First-principles data

r²SCAN+rVV10 shifted to the HSE06 gap gives La3ScS6 [P21/m] a n(589 nm) at 42° from c of 2.74, a real part of the refractive index at 589 nm with the electric field 25° off the a axis of 2.76 and a refractive index along the b axis at 589 nm of 2.76.
r2SCAN gives NdNi2In [Pmma] a real part of the dielectric function at 633 nm of -2.1 and an optical dielectric constant (imaginary part, 633 nm) of 18.